Computed values

Q: What does r2SCAN+rVV10 give for antimony selenide iodide [#62]?
A: The DOS effective mass of electrons mde is 1.027 m_e, the minimum directional electron effective mass is 0.20 m_e, the m*e along the heaviest axis is 1.024 m_e, the interband spacing to the next-higher band at the electron band edge is 0.11 eV, the m*_DOS,h is 3.594 m_e and the smallest principal effective mass of holes is 0.917 m_e.

Q: What does r2SCAN+rVV10 give for BiI3-type vanadium tribromide?
A: The DOS effective mass of electrons mde is 8.18 m_e, the minimum directional electron effective mass is 6.02 m_e, the m*e along the heaviest axis is 15.75 m_e, the interband spacing to the next-higher band at the electron band edge is 0.06 eV, the m*_DOS,h is 12.31 m_e and the smallest principal effective mass of holes is 7.58 m_e.

Task: estimate the r2SCAN+rVV10 result for Mn2TiS6 [P-3m1].
Answer: DOS effective mass of electrons mde 2.76 m_e, minimum directional electron effective mass 0.51 m_e, m*e along the heaviest axis 47.43 m_e, interband spacing to the next-higher band at the electron band edge 0.35 eV, m*_DOS,h 2.10 m_e and smallest principal effective mass of holes 0.43 m_e

Q: What does r2SCAN+rVV10 give for the barium hafnium nitride BaHfN2 [#129]?
A: The DOS effective mass of electrons mde is 0.99 m_e, the minimum directional electron effective mass is 0.21 m_e, the interband spacing to the next-higher band at the electron band edge is 0.15 eV, the m*_DOS,h is 2.85 m_e, the smallest principal effective mass of holes is 0.61 m_e and the mh* along the heaviest direction is 3.56 m_e.

Q: What does r2SCAN+rVV10 give for AuCrS2 [R-3m]?
A: The DOS effective mass of electrons mde is 2.08 m_e, the minimum directional electron effective mass is 0.53 m_e, the m*e along the heaviest axis is 0.72 m_e, the interband spacing to the next-higher band at the electron band edge is 0.80 eV, the m*_DOS,h is 1.10 m_e and the smallest principal effective mass of holes is 0.49 m_e.

Task: estimate the r2SCAN result for indium oxide iodide [#29].
Answer: DOS effective mass of electrons mde 0.28 m_e, minimum directional electron effective mass 0.27 m_e, m*e along the heaviest axis 0.33 m_e, interband spacing to the next-higher band at the electron band edge 1.99 eV, m*_DOS,h 1.86 m_e and smallest principal effective mass of holes 0.74 m_e

Task: estimate the r2SCAN+rVV10 result for TlOBr [#59].
Answer: DOS effective mass of electrons mde 0.207 m_e, minimum directional electron effective mass 0.182 m_e, m*e along the heaviest axis 0.238 m_e, interband spacing to the next-higher band at the electron band edge 2.44 eV, m*_DOS,h 4.885 m_e and smallest principal effective mass of holes 0.748 m_e

Q: What does r2SCAN+D4 give for WMo2Se4S2 [P3m1]?
A: The DOS effective mass of electrons mde is 1.14 m_e, the smallest splitting between the lowest and next conduction bands near the conduction band minimum is 0.59 eV, the minimum directional electron effective mass is 0.29 m_e, the interband spacing to the next-higher band at the electron band edge is 0.66 eV, the m*_DOS,h is 0.87 m_e and the minimum VB1–VB2 splitting over states near the VBM is 0.11 eV.

Q: What does r2SCAN+rVV10 give for the cesium mercury chloride CsHgCl3 [#139]?
A: The DOS effective mass of electrons mde is 0.72 m_e, the minimum directional electron effective mass is 0.58 m_e, the m*e along the heaviest axis is 0.73 m_e, the interband spacing to the next-higher band at the electron band edge is 4.71 eV, the m*_DOS,h is 1.51 m_e and the smallest principal effective mass of holes is 0.59 m_e.

Task: estimate the r2SCAN result for Cs2P3 [Fmmm].
Answer: DOS effective mass of electrons mde 0.844 m_e, minimum directional electron effective mass 0.37 m_e, m*e along the heaviest axis 2.02 m_e, interband spacing to the next-higher band at the electron band edge 0.54 eV, m*_DOS,h 1.066 m_e and smallest principal effective mass of holes 0.62 m_e

Task: estimate the r2SCAN result for RbLi3O2 [C2/m].
Answer: DOS effective mass of electrons mde 0.61 m_e, minimum directional electron effective mass 0.55 m_e, m*e along the heaviest axis 0.68 m_e, interband spacing to the next-higher band at the electron band edge 1.73 eV, m*_DOS,h 4.96 m_e and smallest principal effective mass of holes 2.61 m_e

Task: estimate the r2SCAN result for LiGe2N3 [#36].
Answer: DOS effective mass of electrons mde 0.32 m_e, minimum directional electron effective mass 0.27 m_e, m*e along the heaviest axis 0.36 m_e, interband spacing to the next-higher band at the electron band edge 1.97 eV, m*_DOS,h 4.13 m_e and smallest principal effective mass of holes 1.15 m_e

Q: What does r2SCAN+rVV10 give for thallium antimony disulfide [#15]?
A: The DOS effective mass of electrons mde is 0.59 m_e, the minimum directional electron effective mass is 0.30 m_e, the m*e along the heaviest axis is 0.37 m_e, the interband spacing to the next-higher band at the electron band edge is 0.45 eV, the m*_DOS,h is 1.03 m_e and the smallest principal effective mass of holes is 0.32 m_e.

Task: estimate the r2SCAN result for the lithium calcium antimonide LiCaSb [#62].
Answer: DOS effective mass of electrons mde 1.03 m_e, minimum directional electron effective mass 0.28 m_e, m*e along the heaviest axis 1.10 m_e, interband spacing to the next-higher band at the electron band edge 0.58 eV, m*_DOS,h 0.36 m_e and smallest principal effective mass of holes 0.16 m_e

Q: What does r2SCAN+rVV10 give for defect chalcopyrite cadmium indium selenide [#82]?
A: The DOS effective mass of electrons mde is 0.15 m_e, the minimum directional electron effective mass is 0.14 m_e, the m*e along the heaviest axis is 0.18 m_e, the interband spacing to the next-higher band at the electron band edge is 1.80 eV, the m*_DOS,h is 1.69 m_e and the smallest principal effective mass of holes is 0.76 m_e.
Experiment gives CdIn2Se4 (phase not stated) an electron mass of 0.15 m_e (approximate, nearly independent of composition across the CdIn2Se4-CdIn2Te4 alloys, thermoelectric power).

Q: What does r2SCAN+rVV10 give for CaAgP [P63/mmc]?
A: The DOS effective mass of electrons mde is 1.653 m_e, the minimum directional electron effective mass is 0.31 m_e, the m*e along the heaviest axis is 2.121 m_e, the interband spacing to the next-higher band at the electron band edge is 0.46 eV, the m*_DOS,h is 0.338 m_e and the smallest principal effective mass of holes is 0.121 m_e.